First-principles data

CoPt3 [#25] by r2SCAN → NN Co–Pt separation 2.70 Å, shortest Pt–Pt distance 2.71 Å
BaAgZnBi2 [#119] by r²SCAN+rVV10 → R(450 nm) 52 %, R(550 nm) 46 %, R(633 nm) 43 %, R(650 nm) 42 %
AlRh2O6 [#136] by r2SCAN → D(EF) 0.31 per eV per atom
Ti2Ni2Ag [#127] by r2SCAN → Re(ε) at 633 nm 5.9, imaginary part of the dielectric constant at a wavelength of 633 nm 24
ZrSnS2 [#166] by r2SCAN → Re(ε) at 633 nm -1.8, imaginary part of the dielectric constant at a wavelength of 633 nm 6.6
Al2SbO6 [P42/mnm] by r2SCAN → E_f -2.35 eV atom⁻¹
Sr3Te2S [#164] by r²SCAN+rVV10 shifted to the HSE06 gap → refractive index in the long-wavelength limit 2.27, electronic part of the relative permittivity (εel) 5.14, refractive index at 589 nm 2.41, birefringence Δn at long wavelengths 0.012, optical anisotropy Δn (589 nm) 0.007, direct-transition absorption onset at α = 1 × 10⁴ cm⁻¹ 3.13 eV
Mn4Ga2CN [#164] by r2SCAN → NN Mn–C separation 2.00 Å, NN Mn–N separation 2.02 Å, NN Mn–Ga separation 2.66 Å
SrYAuTe2Se [#63] by r²SCAN+rVV10 → electron effective mass mn* (density of states) 0.98 m_0, CB effective density of states at room temperature 2.4e+19 cm⁻³, energy difference between the first and second conduction bands 0.10 eV, mh 0.39 m_0, effective hole mass for density of states calculations 0.49 m_0, effective density of states in the valence band at room temperature 8.6e+18 cm⁻³
GdO(NO3) [Aem2] by r²SCAN+rVV10 → Gd-site Vzz 10.1 ×10²¹ V/m², Gd-site field-gradient asymmetry parameter 0.16, size of the Gd NMR quadrupolar coupling CQ 309 MHz, frequency of the uppermost Gd NQR line 155 MHz, N-site Vzz 1.21 ×10²¹ V/m², N-site field-gradient asymmetry parameter 0.58
Pd2VSe6 [C2/m] by r²SCAN+rVV10 → V-site Vzz -5.55 ×10²¹ V/m², V-site field-gradient asymmetry parameter 0.03, size of the V NMR quadrupolar coupling CQ 6.98 MHz, frequency of the uppermost V NQR line 1.50 MHz
BaIn2(P2O7)2 [#15] by r2SCAN → mean Bader charge on barium atoms 1.72 e, mean Bader charge on indium atoms 2.15 e, mean Bader charge on phosphorus atoms 3.88 e, mean Bader charge on oxygen atoms -1.54 e
Ca4PtCu [#15] by r2SCAN → average Bader volume per Ca atom 19.3 Å³, average Bader volume per Pt atom 43.3 Å³, average Bader volume per Cu atom 52.5 Å³
CaGa2P2 [#194] by r²SCAN shifted to the HSE06 gap → refractive index for 589 nm light polarised normal to the c axis 3.58, nc(589 nm) 3.95
Sr3Au2Al3 [Cmcm] by r2SCAN → R(450 nm) 46 %, R(550 nm) 47 %, R(633 nm) 55 %, R(650 nm) 55 %
Ta3WMo4 [P4/mmm] by r2SCAN → interband ε2 at 0.5 eV 42, interband ε2 at 0.75 eV 31, interband ε2 at 1 eV 29, interband ε2 at 1.25 eV 32, interband ε2 at 1.5 eV 28, interband ε2 at 2 eV 18
La3RhIrPdSn3 [#174] by r2SCAN → 5d orbital population per La atom (occupied states) 2.2, centroid of the occupied La 5d PDOS (EF = 0) -2.39 eV, 4f orbital population per La atom (occupied states) 0.2, centroid of the occupied La 4f PDOS (EF = 0) -1.68 eV, 4d orbital population per Rh atom (occupied states) 8.4, centroid of the occupied Rh 4d PDOS (EF = 0) -2.28 eV
LiNiSnO4 [#74] by r²SCAN+U → volume 11.0 Å³ per atom
Li2Pb3Br8 [#12] by r²SCAN+rVV10 → NN Li–Br separation 2.52 Å, NN Pb–Br separation 2.97 Å
K2CuFeCl6 [Fm-3m] by r²SCAN+U → valence-band separation Ev1 − Ev2 within the VBM spin channel 0.27 eV
TiRhIrCu [#216] by r2SCAN → L* 79, CIELAB red-green coordinate a* 6, b* -6, C* (CIELAB color) 8
CeRuIn2 [#63] by r2SCAN → Re(ε) at 633 nm 3.1, imaginary part of the dielectric constant at a wavelength of 633 nm 23
Ca3Ce2PuP6 [#12] by r2SCAN → net magnetic moment μ 0.00 Bohr magnetons per atom
C3H3CuN2 [#14] by r²SCAN+rVV10 → B/G 4.03, longitudinal wave velocity 3.20 km/s, transverse speed of sound 1.38 km/s, average speed of sound 1.56 km/s, Debye temperature TD 202 K, κph,min 0.62 W/m·K
Cd2Zn2TeSe3 [#5] by r²SCAN+rVV10 → mean Bader charge on cadmium atoms 0.75 e, mean Bader charge on zinc atoms 0.78 e, mean Bader charge on tellurium atoms -0.60 e, mean Bader charge on selenium atoms -0.82 e
Sc3ZrCu2 [P4/mmm] by r2SCAN → 3d orbital population per Sc atom (occupied states) 1.9, centroid of the occupied Sc 3d PDOS (EF = 0) -1.56 eV, 4d orbital population per Zr atom (occupied states) 3.3, centroid of the occupied Zr 4d PDOS (EF = 0) -1.00 eV, 3d orbital population per Cu atom (occupied states) 9.7, centroid of the occupied Cu 3d PDOS (EF = 0) -3.36 eV
Cs2Er2NpS6 [#12] by r²SCAN+rVV10 → 3p orbital population per S atom (occupied states) 4.8, normalized first moment of the occupied S 3p projected density of states about the VBM -1.87 eV
Ni3Ru2Ir4 [C2/m] by r2SCAN → mean Bader charge on nickel atoms 0.21 e, mean Bader charge on ruthenium atoms 0.25 e, mean Bader charge on iridium atoms -0.28 e
BaZnGa3 [I4mm] by r2SCAN → Ba-5d N(EF) per eV per Ba atom 0.43, Zn-3d N(EF) per eV per Zn atom 0.013, Ga-4s N(EF) per eV per Ga atom 0.062, Ga-4p N(EF) per eV per Ga atom 0.38
Ba8In2Sn [#12] by r2SCAN → stiffness matrix element C11 24.7 GPa, stiffness matrix element C12 8.4 GPa, stiffness matrix element C13 8.1 GPa, stiffness matrix element C22 32.3 GPa, stiffness matrix element C23 10.4 GPa, stiffness matrix element C33 27.3 GPa
Sr4Mg3Al5 [#194] by r2SCAN → shear modulus G 30.2 GPa, Young's modulus 71.9 GPa, Poisson's ratio 0.19, density ρ 2.94 g/cm³, bulk modulus 38.5 GPa, universal elastic anisotropy index 0.00
C22H24N4O4Zn [#2] by r²SCAN+rVV10 shifted to the HSE06 gap → principal refractive index at 589 nm (35° from b) 1.62, refractive index n for 589 nm light polarised at 12° to the c axis 1.83, index of refraction at 27° to the a-axis for a wavelength of 589 nm 2.17